DFT results

Zr4Sr4O11 in Pm by r2SCAN → elastic modulus c44 79.3 GPa, elastic modulus c55 91.9 GPa, elastic modulus c66 75.1 GPa, elastic modulus c15 -0.6 GPa, elastic modulus c25 -3.5 GPa, elastic modulus c35 3.7 GPa
Mg2SrSi in P4/nmm by r2SCAN (remark: elastically unstable) → elastic modulus c11 82.7 GPa, elastic modulus c12 15.9 GPa, elastic modulus c13 18.9 GPa, elastic modulus c33 87.6 GPa, elastic modulus c44 -2.4 GPa, elastic modulus c66 32.6 GPa
Y13Co2 in P-1 by r2SCAN → elastic modulus c45 0.8 GPa, elastic modulus c46 -2.3 GPa, elastic modulus c56 2.5 GPa
CoCa3N3 in Cmcm by r2SCAN → elastic modulus c44 50.9 GPa, elastic modulus c55 30.5 GPa, elastic modulus c66 40.8 GPa
ZrTiS4 in P2/m by r²SCAN+rVV10 → elastic modulus c44 11.6 GPa, elastic modulus c55 11.6 GPa, elastic modulus c66 59.3 GPa, elastic modulus c15 3.2 GPa, elastic modulus c25 -3.1 GPa, elastic modulus c35 0.0 GPa
Mn12O7F17 in P1 by r²SCAN+U → elastic modulus c44 37.8 GPa, elastic modulus c55 43.3 GPa, elastic modulus c66 60.5 GPa, elastic modulus c14 0.4 GPa, elastic modulus c15 -5.4 GPa, elastic modulus c16 -15.6 GPa
Sr8Ag2N in C2/m by r²SCAN+rVV10 → elastic modulus c46 -0.3 GPa
AgInSn in Ima2 by r2SCAN → elastic modulus c44 13.6 GPa, elastic modulus c55 13.7 GPa, elastic modulus c66 10.9 GPa